| Formula | Case | Theory | Remark | Harmonic frequency [cm^-1] |
|---|---|---|---|---|
| clean Ir(111) | band of the symmetric Mo-O stretch of O bonded to Ir and Mo (one mode per cell) at the reacting site before the step MoO2Cl* → MoO2* + Cl* (earlier: MoO2Cl2 dissociates at its bond to Cl), slab model with a cell area of 1.0 nm² | r2SCAN+rVV10 | such values missed their lab check in r2SCAN+rVV10 | 811 |
| (101) surface of α-cristobalite SiO2 with 4.9 Q³ silanols/nm² | band of the Si-O stretch of OH bonded to Si (the 3rd highest in wavenumber of 3 such; one mode per cell) at the reacting site after the step O-H* + Si(nPr)(OMe)3 → O-Si(OMe)3* + C3H8, slab model with a cell area of 1.6 nm² | rev-vdW-DF2 | such values missed their lab check in r2SCAN+rVV10; the product may have lower forms | 879 |